Crystal & Space group & Theory & Result \\
\hline
Ir2AuBe3 & P4/mmm & r²SCAN & Au quadrupolar coupling constant CQ (absolute value) 307 MHz; highest Au NQR frequency 154 MHz \\
KHg2F6 & C2/m & r2SCAN+rVV10 & Hg quadrupolar coupling constant CQ (absolute value) 238 MHz; highest Hg NQR frequency 125 MHz \\
Ba3Ir(CN)3 & P63/m & r²SCAN & Ir quadrupolar coupling constant CQ (absolute value) 679 MHz; highest Ir NQR frequency 339 MHz; Vzz at the C nucleus -5.25 ×10²¹ V/m² \\
ErIr3B2 & P6/mmm & r²SCAN & B quadrupolar coupling constant CQ (absolute value) 0.325 MHz; highest B NQR frequency 0.162 MHz \\
Ti2CoAl & I4/mmm & r²SCAN & Al quadrupolar coupling constant CQ (absolute value) 0.156 MHz; highest Al NQR frequency 0.046 MHz \\
Ga2BiAs & I-42d & r2SCAN+rVV10 & Bi quadrupolar coupling constant CQ (absolute value) 17.5 MHz; highest Bi NQR frequency 2.92 MHz; Vzz at the As nucleus 1.14 ×10²¹ V/m²; As quadrupolar coupling constant CQ (absolute value) 8.57 MHz; highest As NQR frequency 4.29 MHz \\
SrAu4Al4 & I4/m & r²SCAN & Au quadrupolar coupling constant CQ (absolute value) 462 MHz; highest Au NQR frequency 236 MHz \\
Zr2CuAu & P4mm & r²SCAN & Au quadrupolar coupling constant CQ (absolute value) 176 MHz; highest Au NQR frequency 88.0 MHz \\
YAgAuSi2 & I-4m2 & r²SCAN & Au quadrupolar coupling constant CQ (absolute value) 142 MHz; highest Au NQR frequency 71.1 MHz; Vzz at the Si nucleus -0.80 ×10²¹ V/m²; asymmetry parameter η of the Si EFG tensor 0.27 \\
SrIrGaSn & R3m & r²SCAN & Ir quadrupolar coupling constant CQ (absolute value) 362 MHz; highest Ir NQR frequency 181 MHz \\
La8RuAu2 & C2/m & r²SCAN & Au quadrupolar coupling constant CQ (absolute value) 216 MHz; highest Au NQR frequency 108 MHz \\
GdAuSnTe3 & Cmcm & r2SCAN+rVV10 & Au quadrupolar coupling constant CQ (absolute value) 59.1 MHz; highest Au NQR frequency 30.8 MHz \\
Sc4CuAu2Zn & R-3m & r²SCAN & Au quadrupolar coupling constant CQ (absolute value) 4.17 MHz; highest Au NQR frequency 2.09 MHz \\
ScIr3B3 & P63/m & r²SCAN & Ir quadrupolar coupling constant CQ (absolute value) 317 MHz; highest Ir NQR frequency 160 MHz \\
Ca2IrGa6 & C2/m & r²SCAN & Ir quadrupolar coupling constant CQ (absolute value) 60.0 MHz; highest Ir NQR frequency 34.3 MHz \\
EuAuSb & P63/mmc & r2SCAN+rVV10 & Au quadrupolar coupling constant CQ (absolute value) 456 MHz; highest Au NQR frequency 228 MHz \\